Calculated properties

At the r²SCAN level, hexagonal TiTa3S6 (P6322) shows a density of 7.20 g/cm³, an energy above competing phases of -36 meV/atom and a cohesive energy of 6.04 eV/atom.